Calculated properties

* triclinic Na$_4$ReO$_5$ (P$\bar{1}$): r2SCAN meta-GGA DOS effective mass m$_d$* of the conduction band 7.0 m_0, CB effective density of states at room temperature 4.6e+20 per cm³, energy offset of the next same-spin conduction band 0.06 eV, separation between the spin-up and spin-down conduction band minima 0.32 eV, valence-band hole effective mass 19 m_0, hole DOS effective mass 11 m_0
* triclinic CeTi$_2$O$_5$ (P$\bar{1}$): r2SCAN+U DOS effective mass m$_d$* of the conduction band 5.0 m_0, CB effective density of states at room temperature 2.8e+20 per cm³, energy offset of the next same-spin conduction band 0.26 eV, valence-band hole effective mass 17 m_0, hole DOS effective mass 13 m_0, effective DOS N$_v$ (T = 300 K) 1.1e+21 per cm³
* orthorhombic K$_2$LiMnBr$_5$ (Cmc2$_1$): r2SCAN+U+rVV10 DOS effective mass m$_d$* of the conduction band 4.5 m_0, CB effective density of states at room temperature 2.4e+20 per cm³, energy offset of the next same-spin conduction band 0.00 eV, valence-band hole effective mass 4.2 m_0, hole DOS effective mass 5.7 m_0, effective DOS N$_v$ (T = 300 K) 3.4e+20 per cm³
* Fr2NbOF5 (I4mm): r2SCAN meta-GGA DOS effective mass m$_d$* of the conduction band 21 m_0, CB effective density of states at room temperature 2.5e+21 per cm³, energy offset of the second conduction band from the first 0.81 eV, valence-band hole effective mass 34 m_0, hole DOS effective mass 29 m_0, effective DOS N$_v$ (T = 300 K) 3.9e+21 per cm³
* monoclinic KCdMnCl$_6$ (C2/c): r2SCAN+U+rVV10 DOS effective mass m$_d$* of the conduction band 8.5 m_0, CB effective density of states at room temperature 6.2e+20 per cm³, energy offset of the next same-spin conduction band 0.00 eV, separation between the spin-up and spin-down conduction band minima 2.55 eV, valence-band hole effective mass 7.7 m_0, hole DOS effective mass 4.7 m_0
* YAg2BiS4 (P2/m): r2SCAN meta-GGA DOS effective mass m$_d$* of the conduction band 0.30 m_0, CB effective density of states at room temperature 4.2e+18 per cm³, energy offset of the second conduction band from the first 0.99 eV, valence-band hole effective mass 0.29 m_0, hole DOS effective mass 0.40 m_0, effective DOS N$_v$ (T = 300 K) 6.3e+18 per cm³
* K2MoO3S (C2/m): r2SCAN meta-GGA DOS effective mass m$_d$* of the conduction band 7.6 m_0, CB effective density of states at room temperature 5.2e+20 per cm³, energy offset of the second conduction band from the first 0.00 eV, valence-band hole effective mass 4.1 m_0, hole DOS effective mass 6.4 m_0, effective DOS N$_v$ (T = 300 K) 4.1e+20 per cm³
* triclinic Na$_6$HfF$_{12}$ (P$\bar{1}$): r2SCAN meta-GGA DOS effective mass m$_d$* of the conduction band 19 m_0, CB effective density of states at room temperature 2.1e+21 per cm³, energy offset of the next same-spin conduction band 0.41 eV, hole DOS effective mass 23 m_0, effective DOS N$_v$ (T = 300 K) 2.8e+21 per cm³, E(VB) − E(VB−1) in the spin channel of the valence-band maximum 0.05 eV
* triclinic C$_{12}$H$_{14}$N$_2$O (P$\bar{1}$): r2SCAN+rVV10 DOS effective mass m$_d$* of the conduction band 4.6 m_0, CB effective density of states at room temperature 2.4e+20 per cm³, energy offset of the second conduction band from the first 0.12 eV, valence-band hole effective mass 16 m_0, hole DOS effective mass 11 m_0, effective DOS N$_v$ (T = 300 K) 9.8e+20 per cm³
* orthorhombic Fe$_3$P$_6$O$_{20}$ (C222$_1$): r2SCAN+U DOS effective mass m$_d$* of the conduction band 6.2 m_0, CB effective density of states at room temperature 3.9e+20 per cm³, energy offset of the next same-spin conduction band 0.00 eV, separation between the spin-up and spin-down conduction band minima 2.45 eV, valence-band hole effective mass 4.8 m_0, hole DOS effective mass 4.8 m_0
* NaBiF6 (R-3): r2SCAN meta-GGA DOS effective mass m$_d$* of the conduction band 1.3 m_0, CB effective density of states at room temperature 3.8e+19 per cm³, valence-band hole effective mass 34 m_0, energy offset between the first and second valence bands 0.00 eV
* orthorhombic TlMnP$_3$O$_9$ (Pnma): r2SCAN+U DOS effective mass m$_d$* of the conduction band 2.0 m_0, CB effective density of states at room temperature 7.1e+19 per cm³, energy offset of the next same-spin conduction band 0.02 eV, hole DOS effective mass 26 m_0, effective DOS N$_v$ (T = 300 K) 3.3e+21 per cm³, E(VB) − E(VB−1) in the spin channel of the valence-band maximum 0.00 eV
* KNa2Pu2O7 (Cmcm): r2SCAN meta-GGA DOS effective mass m$_d$* of the conduction band 3.0 m_0, CB effective density of states at room temperature 1.3e+20 per cm³, energy offset of the next same-spin conduction band 0.00 eV, separation between the spin-up and spin-down conduction band minima 0.76 eV, valence-band hole effective mass 4.5 m_0, hole DOS effective mass 4.8 m_0
* orthorhombic NaP$_4$N$_7$ (Pmn2$_1$): r2SCAN meta-GGA DOS effective mass m$_d$* of the conduction band 4.1 m_0, CB effective density of states at room temperature 2e+20 per cm³, energy offset of the second conduction band from the first 0.00 eV, valence-band hole effective mass 3.9 m_0, hole DOS effective mass 7.2 m_0, effective DOS N$_v$ (T = 300 K) 4.9e+20 per cm³
* Au2O2(SO4) (Pc): r2SCAN meta-GGA DOS effective mass m$_d$* of the conduction band 6.6 m_0, CB effective density of states at room temperature 4.3e+20 per cm³, energy offset of the second conduction band from the first 0.00 eV, valence-band hole effective mass 7.4 m_0, hole DOS effective mass 7.1 m_0, effective DOS N$_v$ (T = 300 K) 4.8e+20 per cm³
* monoclinic CuHgPO$_4$ (C2/m): r2SCAN meta-GGA DOS effective mass m$_d$* of the conduction band 6.5 m_0, CB effective density of states at room temperature 4.1e+20 per cm³, energy offset of the next same-spin conduction band 0.01 eV, valence-band hole effective mass 4.0 m_0, hole DOS effective mass 6.1 m_0, effective DOS N$_v$ (T = 300 K) 3.7e+20 per cm³
* hexagonal EuReH$_9$ (P6$_3$/mmc): r2SCAN meta-GGA DOS effective mass m$_d$* of the conduction band 0.76 m_0, CB effective density of states at room temperature 1.7e+19 per cm³, energy offset of the next same-spin conduction band 0.91 eV, separation between the spin-up and spin-down conduction band minima 0.29 eV, valence-band hole effective mass 19 m_0, hole DOS effective mass 9.6 m_0
* monoclinic RbLiCoCl$_4$ (P2$_1$/m): r2SCAN+U+rVV10 DOS effective mass m$_d$* of the conduction band 17 m_0, CB effective density of states at room temperature 1.8e+21 per cm³, energy offset of the next same-spin conduction band 0.12 eV, valence-band hole effective mass 3.7 m_0, hole DOS effective mass 7.0 m_0, effective DOS N$_v$ (T = 300 K) 4.7e+20 per cm³
* monoclinic Cs$_2$GeSe$_2$S (C2/m): r2SCAN+rVV10 DOS effective mass m$_d$* of the conduction band 2.2 m_0, CB effective density of states at room temperature 8.2e+19 per cm³, energy offset of the second conduction band from the first 0.32 eV, valence-band hole effective mass 2.3 m_0, hole DOS effective mass 2.8 m_0, effective DOS N$_v$ (T = 300 K) 1.2e+20 per cm³
* YFeCrO5 (P21/c): r2SCAN+U DOS effective mass m$_d$* of the conduction band 2.2 m_0, CB effective density of states at room temperature 8.2e+19 per cm³, energy offset of the next same-spin conduction band 0.09 eV, separation between the spin-up and spin-down conduction band minima 1.66 eV, valence-band hole effective mass 1.4 m_0, hole DOS effective mass 1.1 m_0
* rhombohedral Tl$_2$CdMnBr$_6$ (R$\bar{3}$): r2SCAN+U+rVV10 DOS effective mass m$_d$* of the conduction band 0.51 m_0, CB effective density of states at room temperature 9.2e+18 per cm³, energy offset of the next same-spin conduction band 0.89 eV, valence-band hole effective mass 0.86 m_0, hole DOS effective mass 1.7 m_0, effective DOS N$_v$ (T = 300 K) 5.5e+19 per cm³
* CrVO4-type TiPO$_4$: r2SCAN+U DOS effective mass m$_d$* of the conduction band 3.9 m_0, CB effective density of states at room temperature 1.9e+20 per cm³, energy offset of the next same-spin conduction band 0.06 eV, valence-band hole effective mass 9.5 m_0, hole DOS effective mass 20 m_0, effective DOS N$_v$ (T = 300 K) 2.3e+21 per cm³
* monoclinic Ba$_3$SiO$_3$(PO$_4$)(OH) (C2): r2SCAN meta-GGA DOS effective mass m$_d$* of the conduction band 0.82 m_0, CB effective density of states at room temperature 1.9e+19 per cm³, energy offset of the second conduction band from the first 0.23 eV, valence-band hole effective mass 3.9 m_0, hole DOS effective mass 5.3 m_0, effective DOS N$_v$ (T = 300 K) 3.1e+20 per cm³
* ilmenite-type LiNbO3 (R-3): r2SCAN meta-GGA DOS effective mass m$_d$* of the conduction band 14 m_0, CB effective density of states at room temperature 1.4e+21 per cm³, energy offset of the second conduction band from the first 0.02 eV, valence-band hole effective mass 2.3 m_0, hole DOS effective mass 8.1 m_0, effective DOS N$_v$ (T = 300 K) 5.7e+20 per cm³
* monoclinic K$_5$Y$_2$Si$_4$O$_{13}$F (P2$_1$/m): r2SCAN meta-GGA DOS effective mass m$_d$* of the conduction band 0.54 m_0, CB effective density of states at room temperature 9.9e+18 per cm³, energy offset of the second conduction band from the first 0.37 eV, valence-band hole effective mass 3.8 m_0, hole DOS effective mass 6.0 m_0, effective DOS N$_v$ (T = 300 K) 3.7e+20 per cm³
* tetragonal BaMn$_2$(PO$_4$)$_2$ (I4$_1$/acd): r2SCAN+U DOS effective mass m$_d$* of the conduction band 0.69 m_0, CB effective density of states at room temperature 1.5e+19 per cm³, energy offset of the next same-spin conduction band 0.30 eV, valence-band hole effective mass 3.8 m_0, hole DOS effective mass 3.7 m_0, effective DOS N$_v$ (T = 300 K) 1.8e+20 per cm³
* orthorhombic LaAsSe$_3$ (Pnma): r2SCAN meta-GGA DOS effective mass m$_d$* of the conduction band 0.99 m_0, CB effective density of states at room temperature 2.5e+19 per cm³, energy offset of the second conduction band from the first 0.00 eV, valence-band hole effective mass 0.40 m_0, hole DOS effective mass 0.60 m_0, effective DOS N$_v$ (T = 300 K) 1.2e+19 per cm³
* tetragonal Cs$_2$SnBrCl$_3$ (I4mm): r2SCAN+rVV10 DOS effective mass m$_d$* of the conduction band 0.83 m_0, CB effective density of states at room temperature 1.9e+19 per cm³, energy offset of the second conduction band from the first 0.00 eV, valence-band hole effective mass 0.22 m_0, hole DOS effective mass 0.77 m_0, effective DOS N$_v$ (T = 300 K) 1.7e+19 per cm³
* orthorhombic CuInHfTe$_2$Se (Cmcm): r2SCAN+rVV10 DOS effective mass m$_d$* of the conduction band 0.35 m_0, CB effective density of states at room temperature 5.3e+18 per cm³, energy offset of the second conduction band from the first 0.10 eV, valence-band hole effective mass 0.21 m_0, hole DOS effective mass 0.21 m_0, effective DOS N$_v$ (T = 300 K) 2.4e+18 per cm³
* monoclinic Ba$_2$UO$_5$ (C2/c): r2SCAN meta-GGA DOS effective mass m$_d$* of the conduction band 25 m_0, CB effective density of states at room temperature 3.2e+21 per cm³, energy offset of the second conduction band from the first 0.00 eV, valence-band hole effective mass 4.6 m_0, hole DOS effective mass 10 m_0, effective DOS N$_v$ (T = 300 K) 8.2e+20 per cm³
* hexagonal Gd$_3$CuSnS$_7$ (P6$_3$): r2SCAN meta-GGA DOS effective mass m$_d$* of the conduction band 1.7 m_0, CB effective density of states at room temperature 5.4e+19 per cm³, energy offset of the next same-spin conduction band 0.09 eV, separation between the spin-up and spin-down conduction band minima 0.02 eV, valence-band hole effective mass 1.4 m_0, hole DOS effective mass 1.5 m_0
* orthorhombic SrCuCrS$_3$ (Cmcm): r2SCAN meta-GGA DOS effective mass m$_d$* of the conduction band 2.0 m_0, CB effective density of states at room temperature 7e+19 per cm³, energy offset of the next same-spin conduction band 0.33 eV, separation between the spin-up and spin-down conduction band minima 0.89 eV, valence-band hole effective mass 0.94 m_0, hole DOS effective mass 0.96 m_0